{"compound": "ZrTiO4", "space_group": "P-4m2", "system": "at 6 GPa", "method": "GGA-PBEsol", "a-axis lattice constant [Å]": 3.455, "c-axis length [Å]": 5.068, "theoretical density [g/cm³]": 5.576, "mean nearest-neighbor separation [Å]": 1.979, "minimum first-shell distance around Zr [Å]": 2.008, "longest Zr bond length in the first coordination shell [Å]": 2.008, "measured": "ZrTiO4 (orthorhombic, Pbcn) at ambient pressure: density = 5.06 g/cm³"}
{"compound": "PbSi4CGe4", "space_group": "R3m", "method": "rev-vdW-DF2", "a-axis lattice constant [Å]": 3.567, "c-axis length [Å]": 56.86, "theoretical density [g/cm³]": 4.947, "mean nearest-neighbor separation [Å]": 2.308}
{"compound": "MgTiO3", "space_group": "C2/m", "method": "r²SCAN", "a-axis lattice constant [Å]": 12.75, "lattice parameter b [Å]": 3.166, "c-axis length [Å]": 5.808, "theoretical density [g/cm³]": 3.479, "mean nearest-neighbor separation [Å]": 1.855, "conventional-cell β [deg]": 102.0, "measured": "MgTiO3 (geikielite, ilmenite type, R-3): density = 3.896 g/cm³ (299 K, X-ray diffraction)"}
{"compound": "Fe2Co2Ni", "space_group": "C2/m", "system": "at 5 GPa", "method": "GGA-PBE", "a-axis lattice constant [Å]": 8.217, "lattice parameter b [Å]": 2.474, "c-axis length [Å]": 6.105, "theoretical density [g/cm³]": 8.711, "mean nearest-neighbor separation [Å]": 2.450, "minimum first-shell distance around Ni [Å]": 2.464}
{"compound": "Ti3MoSi8", "space_group": "C222", "system": "biaxially strained by +0.5% in the (001) plane", "method": "GGA-PBEsol", "a-axis lattice constant [Å]": 4.745, "lattice parameter b [Å]": 8.199, "c-axis length [Å]": 8.474, "theoretical density [g/cm³]": 4.677, "mean nearest-neighbor separation [Å]": 2.508, "minimum first-shell distance around Si [Å]": 2.494}
{"compound": "CdSnO2", "space_group": "P4mm", "system": "at 4.5 GPa", "method": "PBE+D3(BJ)", "remark": "doubtful", "a-axis lattice constant [Å]": 3.930, "c-axis length [Å]": 3.943, "mean nearest-neighbor separation [Å]": 2.203, "minimum first-shell distance around Sn [Å]": 2.193, "longest Sn bond length in the first coordination shell [Å]": 2.193}
{"compound": "SrHgF3", "space_group": "R3c", "method": "GGA-PBEsol", "a-axis lattice constant [Å]": 6.315, "c-axis length [Å]": 16.31, "theoretical density [g/cm³]": 6.106, "mean nearest-neighbor separation [Å]": 2.424}
{"compound": "gamma-Ta5Si3", "system": "biaxially strained by +1% in the (0001) plane", "method": "GGA-PBE", "a-axis lattice constant [Å]": 7.601, "c-axis length [Å]": 5.246, "theoretical density [g/cm³]": 12.51, "mean nearest-neighbor separation [Å]": 2.625, "minimum first-shell distance around Si [Å]": 2.626, "longest Si bond length in the first coordination shell [Å]": 3.072, "measured": "unstrained Ta5Si3 (hexagonal, P63/mcm): a = 7.474, c = 5.225 Å, density = 13.06 g/cm³ (theoretical density)"}